[DFT (r2SCAN)] O4SbV (Cc, monoclinic): ε∞ = 6.63, frequency of the lowest-lying optical mode = 76 cm-1, highest Γ-point phonon frequency including LO–TO splitting = 937 cm-1, max. principal BEC of V = 6.93 e, highest principal index of refraction = 2.81
[DFT (r2SCAN)] zircon-type O4ScV (I41/amd, tetragonal): ε∞ = 4.66, frequency of the lowest-lying optical mode = 104 cm-1, highest Γ-point phonon frequency including LO–TO splitting = 975 cm-1, highest principal index of refraction = 2.28, max. principal BEC of Sc = 4.68 e
[DFT (r2SCAN)] InMoO4 (C2/m, monoclinic): ε∞ = 6.68
[DFT (r2SCAN)] K3Be4(P3O10)(PO4)2 (C2): ε∞ = 2.29
[DFT (r2SCAN)] CdS4Sb2 (R-3m, rhombohedral): ε∞ = 12.37
[DFT (r2SCAN)] Rb2TeI2Cl4 (P-1): ε∞ = 3.87
[DFT (r2SCAN)] Cu2AlRhO4 (C2/m): ε∞ = 7.08, wavenumber of the lowest optical phonon at the Γ point = 94 cm-1, highest Γ-point phonon frequency including LO–TO splitting = 754 cm-1, mean wavenumber of the polar vibrational modes = 448 cm-1
[DFT (r2SCAN)] stibiotantalite (O4SbTa): ε∞ = 5.33, wavenumber of the lowest optical phonon at the Γ point = 41 cm-1, highest Γ-point phonon frequency including LO–TO splitting = 930 cm-1, mean wavenumber of the polar vibrational modes = 63 cm-1, ionic part of the dielectric constant (εs − ε∞) = 61.8
[DFT (r2SCAN)] Na2Dy3O(BO3)3 (Cm): ε∞ = 3.07, wavenumber of the lowest optical phonon at the Γ point = 15 cm-1, highest Γ-point phonon frequency including LO–TO splitting = 1459 cm-1
[hybrid DFT (HSE06)] F5Ta (C2/m, monoclinic): ε∞ = 1.84, wavenumber of the lowest optical phonon at the Γ point = 17 cm-1, highest Γ-point phonon frequency including LO–TO splitting = 756 cm-1
[DFT (r2SCAN)] TlScSe2 (R-3m): ε∞ = 8.95
[DFT (r2SCAN)] AsFSrZn (P4/nmm, tetragonal): ε∞ = 6.83
[DFT (r2SCAN)] Pb2SnF6 (Pnma): ε∞ = 3.49
[DFT (r2SCAN)] PbFCl-type CaBrF (P4/nmm): ε∞ = 3.10
[DFT (r2SCAN)] Lu3Al2F15 (R-3c): ε∞ = 2.00, wavenumber of the lowest optical phonon at the Γ point = 39 cm-1, highest Γ-point phonon frequency including LO–TO splitting = 713 cm-1
[DFT (r2SCAN)] GeO8Zr3 (I-42m, tetragonal): ε∞ = 4.79, wavenumber of the lowest optical phonon at the Γ point = 134 cm-1, highest Γ-point phonon frequency including LO–TO splitting = 797 cm-1